DFT results

FePrSi (No. 129) by r2SCAN meta-GGA (remark: 4f moments left out) -> maximum on-site magnetic moment 2.44 μ_B, magnetisation μ$_{0M}$ 0.00 T, absolute value of the spin polarization at E$_{F}$ 0.00 %, E(lowest non-FM order) − E(FM) -184 meV per magnetic atom
Cs2Mg2(SO4)3 (P213) by HSE06 hybrid DFT -> calculated band gap E$_{g}$ 7.9 eV